Formula, Space group, Functional, Interband imaginary permittivity ε″ at 0.5 eV, Interband imaginary permittivity ε″ at 0.75 eV, Interband imaginary permittivity ε″ at 1 eV, Interband imaginary permittivity ε″ at 1.25 eV, Interband imaginary permittivity ε″ at 1.5 eV, Interband imaginary permittivity ε″ at 2 eV
SrPtBi3, "Pmn21, no. 31", r2SCAN+rVV10, 60, 40, 25, 27, 22, 17
Sr2Pt3AgSb4, "P-4m2, no. 115", r²SCAN, 46, 36, 31, 23, 17, 7.7